Simulation summary

Formula	Symmetry	System	Functional	Remark	Result
the gas-phase ligand exchange Sn(CH3)4 + SiH2Cl2 → Sn(CH3)3Cl + SiH2ClCH3	-	-	PW6B95-D3(BJ)//ωB97X-D3(BJ)	not checked against measurements; part of the path wasn't followed, so the barrier may be higher	ΔH‡ (298 K, singlet path, vs. separated reactants) 134.2 kJ mol⁻¹
out-diffusion of boron at the (100) face of tungsten	-	1.2 B atoms/nm², from its most stable site up to 2.15 Å deep to that on the surface	rev-vdW-DF2 + harmonic transition-state theory	not checked against measurements; a host atom moved far off its site; the saddle leads to a state with a displaced host atom	decadic logarithm of the 200 °C rate coefficient in s⁻¹ 5.7; decadic logarithm of the 300 °C rate coefficient in s⁻¹ 7.0; decadic logarithm of the 400 °C rate coefficient in s⁻¹ 8.0
SiF₄ adsorbed on aminated monoclinic HfO₂(001), with 3.8 bridging NH₂ and 3.8 bridging OH per nm²	-	coverage 0.95 per nm², intact	r2SCAN+rVV10	the surface is metastable, as it has a lower form	minimum F-Hf distance between adsorbate F and surface Hf 2.24 Å; minimum Si-O distance between adsorbate Si and surface O 1.71 Å; shortest H···F hydrogen-bond distance (surface N-H donor) 1.96 Å; maximum adsorption-induced Si–F bond length change 0.246 Å
amorphous ternary oxide containing indium and zinc in a mole ratio of 1 to 3	-	Zn atom (bonded to 4 O at 1.94 to 2.02 Å), defect-free, quenched sample 5	r²SCAN	such values missed their lab check; a learned potential made the glass	⁶⁷Zn C_Q 14.1 MHz; EFG tensor asymmetry 0.87
w-Zn₀.₆₇Mg₀.₃₃O with 8.33% Sc and 4.17% compensating vacancies on the cation sublattice	-	stress-free, one quasi-random Zn26Mg16Sc4O48 cell	r2SCAN+rVV10	not checked against measurements	lattice constant a 3.301 Å; unit-cell dimension along the c axis 4.965 Å
cubic ScAl	Pm-3m	lanthanum diffusion by exchange with a vacancy, starting from La on Al's site and a vacancy of Al, whose lowest pair has La moved to Sc's site	PBEsol on r2SCAN geometries	not checked against measurements; the whole cell distorts, so it may depend on the cell's size; an upper bound; activation energies built on it missed their lab check	3D migration barrier 3.03 eV; maximum saddle-point energy of the dopant-moving jumps, with the lowest dopant–vacancy pair as zero 1.75 eV
amorphous ternary oxide containing gallium and zinc in a mole ratio of 5 to 1	-	O atom (bonded to 2 Ga and 1 Zn; 3.78 Å from the defect) at interstitial H (charge -1; as H on metal; nearest metals Ga at 1.6 Å, Ga at 2.7 Å, Ga at 3.2 Å, Ga at 3.2 Å and Zn at 3.4 Å)	LAK on r2SCAN geometries	such values missed their lab check; a learned potential made the glass; usually not the lowest form at this charge; includes a lasting rearrangement of the glass	C_Q (e²qQ/h) of ¹⁷O 4.41 MHz
perovskite BaTiO3 with 1 W for Ti and 1 Ba vacancy in 8 formula units	-	lowest arrangement found, stress-free, space group R3m, pseudocubic axes a ≤ b ≤ c	PBEsol on r2SCAN+rVV10 geometries	this method missed its lab check	optical relative permittivity parallel to a 5.95; relative permittivity at optical frequencies for E ∥ b 5.95; cc component of the high-frequency dielectric tensor ε∞ 5.95
a Si vacancy near the interface of SiO2 on 4H-SiC(11-20)	-	3.8 Å into the 4H-SiC from interface 1, at a site bonded to 4 C	r²SCAN	one site in one model; a metastable level in HSE06; the defect moves or rebonds away from this site; the same calculation in HSE06 missed its lab check	trap energy ET − EV for the +1/-1 transition, with EV of 4H-SiC 1.43 eV
β-gallium oxide	-	palladium substitutional on gallium, on the Ga site with 6 O neighbours at a mean 2.00 Å, net spin 0 μB at charge +1 and 1 μB at charge 0	HSE06 + one-dimensional multiphonon theory	the host also self-traps holes; such values missed their lab check badly, and real capture can be far faster	direct NMP hole capture cross section, 300 K, charge state 0 7.2e-19 cm²; direct NMP hole capture cross section, 150 K, charge state 0 2.8e-19 cm²; direct NMP hole capture cross section, 450 K, charge state 0 2.3e-18 cm²; hole capture coefficient Cp at 300 K by direct multiphonon capture, initial charge state 0 4.3e-12 cm³/s; activation energy of the hole capture cross section near 300 K for charge state 0 0.06 eV
aqueous-phase [CrF₃(H₂O)₂]−	-	square pyramidal, quintet	B3LYP-D4/C-PCM with no outer waters	-	maximum harmonic vibrational wavenumber 3842 1/cm
amorphous ternary oxide containing gallium and zinc in a mole ratio of 1 to 5	-	O atom (bonded to 4 Zn; 3.14 Å from the defect) at an O vacancy holding two H (charge 0; as two H on metals; the missing O was bonded to 1 Ga and 3 Zn; nearest metals Ga at 1.8 Å, Zn at 2.0 Å, Zn at 2.7 Å, Zn at 2.8 Å and Zn at 3.1 Å)	r²SCAN	such values missed their lab check; a learned potential made the glass	C_Q (e²qQ/h) of ¹⁷O 1.49 MHz; EFG tensor asymmetry 0.31
cubic diamond (carbon)	-	substitutional vanadium, charge -1, spin 1, about Td symmetry, nucleus: V with 12 C at 1.82 to 2.57 Å, part of the defect and with the most spin	HSE06	-	atomic spin population (Voronoi partitioning) 1.691 electrons; s-orbital spin population in the atom's PAW sphere 0.017 electrons; spin-up minus spin-down p occupation in the atom's PAW sphere 0.003 electrons; d contribution to the site's PAW-sphere spin magnetisation 1.738 electrons
amorphous In-Ga oxide (In:Ga = 1:1)	-	O atom (bonded to 2 In and 1 Ga at 1.85 to 2.09 Å), defect-free, quenched sample 8	r²SCAN	such values missed their lab check; a learned potential made the glass	C_Q (e²qQ/h) of ¹⁷O 5.02 MHz; EFG tensor asymmetry 0.36
hexagonal Ti₂AlC	P6₃/mmc	P bound to the Ti vacancy, P next to 5 Ti and 7 Al, one Al atom moved from its own site to a site of Ti	r2SCAN+rVV10 on rescaled r2SCAN geometries	not checked against measurements; the lone vacancy reconstructs, with one Al atom moved from its own site to a site of Ti	interstitial P–vacancy binding energy without zero-point correction (positive = attractive) 2.92 eV; Eb(P–vacancy) for interstitial P (positive = bound, incl. r²SCAN ZPE) 2.95 eV
Ge–O bond-breaking reaction between HF₂⁻ and GeF₃-OSi(OH)₃ (germanium silicate in the cluster approximation) under aqueous conditions	-	3 further explicit waters, etchant at 1 mol/L, an alternative to the lowest path found, associative path	ωB97M-V/SMD//B3LYP-D4	this method missed its lab check; rough, as a constrained structure stands in for a saddle	activation free energy at 25 °C (largest rise from the reactants or any earlier minimum) 40.5 kJ mol⁻¹
amorphous oxide with a metal composition of In:Ga:Zn = 2:3:1	-	O atom (bonded to 1 In, 1 Ga and 1 Zn; 3.76 Å from the defect) at interstitial H (charge -1; as a hydroxyl; nearest metals Ga at 2.5 Å, In at 2.6 Å, In at 2.7 Å, In at 3.0 Å and In at 3.2 Å)	r²SCAN	such values missed their lab check; a learned potential made the glass; it may ionize in a larger cell; metals trap two of the electrons, and in HSE06 such forms are almost never as stable as charge +1	C_Q (e²qQ/h) of ¹⁷O 3.64 MHz; EFG tensor asymmetry 0.44
first transition state in the aqueous cleavage of the Ge-Ge bond of GeH(OH)2-GeH3 (a cluster model of germanium) by acid hydrolysis with H3O⁺	-	3 further explicit waters, etchant at 1 mol/L, direct path with no adduct; at this point: Ge-O forms, Ge-Ge breaks and H transfer	B3LYP-D4/C-PCM	-	Ge(central)–Ge(leaving) bond length 3.399 Å; absolute value of the imaginary frequency 95 1/cm; interatomic distance r(Ge-O) for the developing bond 1.818 Å; angle between the forming bond and the leaving-group bond 169 °
clean 4H-SiC(11-20) surface	-	P atom (in PH2; bonded to 2 H, and to C of the surface) of reacted PH3 (split into PH2 (on C) and H (on Si)), coverage 0.93 per nm²	PBEsol ΔSCF on r2SCAN+rVV10 geometries	its lab check passed, but had no case like this; other products may be lower	P 2p3/2 BE (vs. E_vac of the adsorbate-free surface, one-point calibration to experiment) 136.51 eV
cluster of 6 Ru atoms on a MoTe₂ monolayer	-	lowest form found, unreacted with the surface	HSE06+D3(BJ)//r2SCAN+rVV10	the same calculation in r2SCAN+rVV10 missed its lab check; rests on an intact structure that is metastable against reacting with the surface; the program warned about an electronic state; its magnetic state differs between methods	E_bind per atom, free-atom reference (positive = stable) 3.62 eV; energy cost of dividing into two surface-bound clusters with 4 and 2 atoms 2.27 eV
amorphous oxide with a metal composition of In:Ga:Zn = 3:1:1	-	In atom (bonded to 4 O; to 5 O without the defect; 3.67 Å from the defect) at interstitial H (charge +1; as a hydroxyl; nearest metals Ga at 2.4 Å, Zn at 2.4 Å, Zn at 2.7 Å, In at 3.0 Å and In at 3.2 Å)	r²SCAN	such values missed their lab check, which had only other elements; a learned potential made the glass	¹¹⁵In C_Q 380 MHz; EFG tensor asymmetry 0.85
glassy phosphosilicate network of composition Si₃₂P₄O₇₄ with 0.125 P atoms per Si	-	reaction P=O + HCl → P(Cl)-OH of one molecule with one P=O bond, at one 1.45 Å bond picked for a low transition state and for a low product, with the attacked P bonded to 4 O, and the double bond's O to 1 P, with the molecule beside it, before it reacts	r2SCAN+rVV10	the glass is a bond-switching model	net atomic charge on the attacked P (Bader) 3.78 e; net Bader charge on the double-bond oxygen -1.43 e; partial charge (Bader) on the molecule's Cl -0.47 e; Bader charge of the transferred hydrogen 0.44 e
gaseous CoCp(N2)	-	name: (cyclopentadienyl)(dinitrogen)cobalt	binary-encounter-Bethe (BEB) theory on Hartree-Fock orbitals with an ωB97M-V threshold	not checked against measurements	electron-impact ionization rate constant (Maxwellian EEDF, Te = 2 eV) 9.6e-16 m³/s
AlN with dual cation substitution by Mg (8.33%) and Zr (8.33%) in the layered-hexagonal (h-BN-type) phase, layers held planar	-	clamped to the wurtzite phase's (0001) plane at +1% biaxial strain, one quasi-random Al40Mg4Zr4N48 cell	PBEsol	not checked against measurements	lattice constant a 3.214 Å; unit-cell dimension along the c axis 4.428 Å
SiH2CH3 adsorbed on Si-terminated NbSi2(10-12) precovered with 3.9 N(CH3)2 per nm²	-	1.53 nm² cell	optB88-vdW//rev-vdW-DF2	the same calculation in rev-vdW-DF2 missed its lab check on clean surfaces; the surface itself rearranges	formation energy relative to CH₄(g), SiH₄(g) and H₂(g) -0.17 eV; coverage-induced change in adsorption energy from the clean surface (positive if weaker) 0.47 eV
ruthenium (Ru)	P6₃/mmc	ordered alloy with Ag substituting for 1 of 16 Ru atoms, neutral Ru15Ag cell of symmetry P-6m2, in tension along [0001], other stresses relaxed	RPBE	-	true stress at 1% tensile strain 4.44 GPa; true stress at 2.5% tensile strain 10.5 GPa; true stress at 5% tensile strain 19.2 GPa; true stress at 7.5% tensile strain 25.1 GPa; true stress at 10% tensile strain 27.5 GPa; true stress at 12.5% tensile strain 28.3 GPa
a Ge dangling bond (backed by two Ge and one Si) near the interface of SiO2 on relaxed Si0.25Ge0.75(001)	-	0.5 Å into the Si0.25Ge0.75 from interface 2, total charge 0, reaction: Ge• + H2O → Ge-OH + H	r²SCAN	one path at one site in one model; the bonds that change differ from those named; the released atom ends up bonded, not free; may include a change elsewhere in the stack; the reactants have a lower arrangement; only H's modes are counted; not checked against measurements	zero-point correction to the reverse barrier with hydrogen -0.084 eV; ZPE(transition state) − ZPE(final state) for deuterium -0.059 eV
amorphous oxide with a metal composition of In:Ga:Zn = 1:2:1	-	O atom (bonded to 1 Ga and 2 Zn; 3.16 Å from the defect) at an O vacancy (charge +2; the missing O was bonded to 1 In and 2 Ga; nearest metals Ga at 2.0 Å, In at 2.4 Å, Ga at 3.0 Å, Ga at 3.1 Å and Ga at 3.2 Å)	HSE06 on r2SCAN geometries	such values missed their lab check; a learned potential made the glass	C_Q (e²qQ/h) of ¹⁷O 4.06 MHz
silicon-I	-	substitutional indium next to substitutional platinum, charge 0, spin 1/2, about Cs symmetry, nucleus: In with 3 Si at 2.54 to 2.55 Å and 1 Pt at 2.63 Å, part of the defect, 3.95 Å from the atom with the most spin	DD-PBE0 on HSE06 geometries	the isotropic part lacks core polarization	Fermi contact hyperfine parameter a of ¹¹⁵In -65.1 MHz; anisotropic ¹¹⁵In hyperfine interaction constant b (A∥ = a + 2b) 7.81 MHz
gaseous TeEtCl	-	name: chloro(ethyl)tellurium	G0W0@ωB97X-D3(BJ)//ωB97X-D3(BJ)	-	vertical ionization energy from occupied level 1 (counted from the HOMO, degenerate levels as one) 8.2 eV
gaseous SbO	-	name: antimony monoxide	binary-encounter-Bethe (BEB) theory on G0W0 levels//ωB97X-D3(BJ)	not checked against measurements	electron-impact ionization rate constant (Maxwellian EEDF, Te = 2 eV) 3.9e-16 m³/s; electron-impact ionization rate constant (Maxwellian EEDF, Te = 3 eV) 2.4e-15 m³/s; electron-impact ionization rate constant (Maxwellian EEDF, Te = 5 eV) 1.2e-14 m³/s; electron-impact ionization rate constant (Maxwellian EEDF, Te = 10 eV) 5.3e-14 m³/s
a free-standing (001) film of 6 cation layers cut from monoclinic (P21/c) Hf0.5Zr0.5O2	-	Hf and Zr in alternate planes, 2×1 cell, bare, doped with 2 Y for Hf and 1 O vacancy per 53 Å² cell, dopants in the second cation layer at the face with the lower vacuum level before doping	LDA on r2SCAN+rVV10 geometries	the same calculation in r2SCAN+rVV10 missed its lab check	ΔE_seg of Y from the middle of the slab (favorable if < 0) -0.096 eV per Y